DFT results

Task: estimate the r2SCAN+rVV10 on rescaled rev-vdW-DF2 geometries result for substitutional As at the Ni site 0.5 Å below the Ni/Si-terminated NiSi(111) surface (lattice parameters b < a < c, As moves off the lattice site on relaxation) (remark: the same calculation in rev-vdW-DF2 missed its lab check on pure metals).
Answer: E<sub>sub</sub> (As from AsH<sub>3</sub>(g) − 3/2 H<sub>2</sub>(g), Ni to FM bulk Ni) 0.00 eV

Q: What does BEEF-vdW on rescaled rev-vdW-DF2 geometries give for In in place of one Pd atom 2.3 Å below the Pd(111) surface (remark: the same calculation in rev-vdW-DF2 missed its lab check on pure metals)?
A: The ΔE for host + InH<sub>3</sub>(g) → host with In in place of one Pd + 3/2 H<sub>2</sub>(g) + Pd(s) is -4.14 eV and the impurity segregation energy, E(this site) − E(same site type 4.5 Å deep) is -0.14 eV.

Task: estimate the r2SCAN+rVV10 on rescaled rev-vdW-DF2 geometries result for silicon incorporated at one Al lattice site 4.0 Å beneath the Al<sub>3</sub>Ti(110) surface (Al-terminated) (remark: the same calculation in rev-vdW-DF2 missed its lab check on pure metals).
Answer: substitutional energy of Si at the Al site (μ_Si and μ_Al from the pure solids) -0.28 eV

Task: estimate the RPBE on rescaled rev-vdW-DF2 geometries result for substitutional B at the Co site 1.9 Å below the Co/Si-terminated CoSi<sub>2</sub>(110) surface (remark: the same calculation in rev-vdW-DF2 missed its lab check on pure metals).
Answer: E<sub>sub</sub> (B from BH<sub>3</sub>(g) − 3/2 H<sub>2</sub>(g), Co to FM bulk Co) 0.57 eV and impurity segregation energy, E(this site) − E(same site type 3.8 Å deep) -0.25 eV

Q: What does BEEF-vdW on rescaled rev-vdW-DF2 geometries give for substitutional Ge on the Si site 4.5 Å below the Mo/Si-terminated (110) surface of tetragonal MoSi<sub>2</sub> (remark: the same calculation in rev-vdW-DF2 missed its lab check on pure metals)?
A: The substitutional energy of Ge at the Si site (μ_Ge and μ_Si from the pure solids) is 0.74 eV.

Q: What does r2SCAN+rVV10 on rescaled rev-vdW-DF2 geometries give for the CsCl-type RuSi(110) slab with one C-for-Si substitution 2.1 Å below its Ru/Si-terminated surface (C moves off-site on relaxation) (remark: the same calculation in rev-vdW-DF2 missed its lab check on pure metals)?
A: The substitution energy of C for Si (C referenced to gas-phase CH<sub>4</sub> minus 2 H<sub>2</sub>, Si to solid Si) is 4.42 eV and the impurity segregation energy, E(this site) − E(same site type 4.2 Å deep) is 0.07 eV.

Q: What does BEEF-vdW on rescaled rev-vdW-DF2 geometries give for W in place of one Ti atom 4.7 Å below the Si-terminated C54-TiSi2(111) surface (axes a < b < c) (remark: the same calculation in rev-vdW-DF2 missed its lab check on pure metals; the clean surface is partly reconstructed)?
A: The substitutional energy of W at the Ti site (μ_W and μ_Ti from the pure solids) is 0.73 eV.

Q: What does RPBE on rescaled rev-vdW-DF2 geometries give for Al substituting for one Rh atom at a depth of 5.2 Å in Rh(110) (remark: the same calculation in rev-vdW-DF2 missed its lab check on pure metals; run without spin, though it may be magnetic)?
A: The substitutional energy of Al at the Rh site (μ_Al and μ_Rh from the pure solids) is -1.90 eV.